Calculated properties

the Rh-Pt-Ga compound RhPt₃Ga (Cmcm, #63) was studied in DFT-r2SCAN, where its plasma energy equals 3.82 eV, its rms Fermi velocity ⟨v_F²⟩^(1/2) equals 3.24 ×10⁵ m/s, its ρ0 × λ equals 12.3 ×10⁻¹⁶ Ω m², its lowest free-carrier plasma energy equals 1.88 eV, its plasma frequency along the direction where it is highest equals 4.50 eV and its ρλ product along the best axis equals 8.63 ×10⁻¹⁶ Ω m². In₂BiSe₄I (Pnma, #62) was studied in r2SCAN+rVV10, where its zz component of the Bi electric-field-gradient tensor in its principal axis system equals -21.8 ×10²¹ V/m², its quadrupole asymmetry parameter for bismuth equals 0.13, its size of the Bi NMR quadrupolar coupling CQ equals 222 MHz, its Bi NQR frequency ν_NQR (highest line) equals 37.0 MHz, its zz component of the I electric-field-gradient tensor in its principal axis system equals 54.9 ×10²¹ V/m² and its quadrupole asymmetry parameter for iodine equals 0.27. Within DFT-r2SCAN, CaPd2Cu3 (P6/mmm) is found to have a bulk modulus of 116 GPa. Within DFT-r2SCAN, Ag3Zn2In (Pmmn) is found to have a CIELAB lightness of 90, an a* value of -2, a b* (CIELAB color) of 4 and a C* of 4.